1. cubic MgIn3 in Pm-3m, no. 221: DFT-PBEsol lowest optical-branch frequency at the BZ center (negative for an imaginary mode) 64.73 cm⁻¹